Computed values

## monoclinic Zn7S2Se2Te3 (space group C2/m, monoclinic)
PBEsol results
energy of formation: -0.32 eV/atom

## Pd5Cu2Sb (space group I4/mmm)
HSE06 results
remark: doubtful: it includes the strain energy of another functional's geometry
energy of formation: -0.41 eV/atom

## trigonal Tl2WF6 (space group P-3m1, trigonal)
r2SCAN results
energy of formation: -2.26 eV/atom

## Au3Cu2 (space group R-3m)
r2SCAN results
energy of formation: 0.04 eV/atom

## tetragonal CuScS2 (space group I-42d, tetragonal)
BEEF-vdW results
energy of formation: -1.23 eV/atom

## Mg4HgS2Te3 (space group Cm)
r2SCAN results
energy of formation: -1.03 eV/atom

## tetragonal Cu3Sn2Sb (space group P4/mmm, tetragonal)
AM05 results
energy of formation: 0.21 eV/atom

## orthorhombic LaNi4Si (space group Cmmm, orthorhombic)
r2SCAN results
remark: doubtful: it includes the strain energy of another functional's geometry
energy of formation: -0.52 eV/atom

## triclinic ScAl5As5Se (space group P1, triclinic)
r²SCAN+SOC results
remark: doubtful: it includes the strain energy of another functional's geometry
energy of formation: -0.54 eV/atom

## Ag2Ga2SeTe3 (space group Fmm2)
LAK results
remark: doubtful: it includes the strain energy of another functional's geometry
energy of formation: -0.14 eV/atom

## Fe6PtNi2 (space group P-3m1)
PBEsol results
energy of formation: 0.09 eV/atom

## monoclinic LaRuGe2 (space group P21/m, monoclinic)
PBEsol results
energy of formation: -0.72 eV/atom

## monoclinic LaLuH2O2S2 (space group Pm, monoclinic)
PBEsol results
energy of formation: -2.08 eV/atom

## rhombohedral hafnium(IV) selenide (space group R-3m, rhombohedral)
RPA@r²SCAN results
energy of formation: -1.48 eV/atom

## triclinic C48H20I4 (space group P-1, triclinic)
LDA results
energy of formation: 0.04 eV/atom

## hexagonal Ta2Co3Si (space group P63/mmc, hexagonal)
PBEsol results
energy of formation: -0.57 eV/atom

## monoclinic Sr2CoGa2O6 (space group C2/m, monoclinic)
PBEsol results
energy of formation: -1.88 eV/atom

## monoclinic Ge4SnSTe2Se2 (space group C2/m, monoclinic)
SevenNet-0 (machine-learned potential) results
energy of formation: -0.18 eV/atom

## tetragonal Zr3Au2In (space group P4/mmm, tetragonal)
MS2 results
energy of formation: -0.52 eV/atom

## tetragonal TaAu5 (space group P4/mmm, tetragonal)
TM results
energy of formation: -0.04 eV/atom

## triclinic Ca2LaRuO6 (space group P-1, triclinic)
LDA results
remark: doubtful: it includes the strain energy of another functional's geometry
energy of formation: -2.71 eV/atom

## MgSc2Ir (space group P4/mmm)
PBEsol results
energy of formation: -0.55 eV/atom

## monoclinic VMo2S4 (space group C2/m, monoclinic)
HSE06 results
remark: doubtful: it includes the strain energy of another functional's geometry
energy of formation: -0.99 eV/atom

## CuPt2AgAl4 (space group Cmmm)
PBEsol results
energy of formation: -0.55 eV/atom

## SrRhO3 (space group P63/mmc)
PBEsol results
energy of formation: -1.72 eV/atom

## trigonal BaHfSb2O8 (space group P-3m1, trigonal)
SCAN results
energy of formation: -2.27 eV/atom

## tetragonal CsAu2P (space group I41/amd, tetragonal)
PBEsol results
energy of formation: -0.37 eV/atom

## Bi4Ge3O12 (space group I4/mmm)
r²SCAN+D3(BJ) results
energy of formation: -1.57 eV/atom

## Ga5N2PAs2 (space group Imm2)
AM05 results
remark: doubtful: it includes the strain energy of another functional's geometry
energy of formation: -0.28 eV/atom

## MgNi2TaO6 (space group R3)
RPA@r²SCAN results
energy of formation: -2.08 eV/atom

## cubic Cd3PbTe4 (space group P-43m, cubic)
r2SCAN results
energy of formation: -0.46 eV/atom

## Ti3HfCN3 (space group P4/mmm)
PBEsol results
energy of formation: -1.64 eV/atom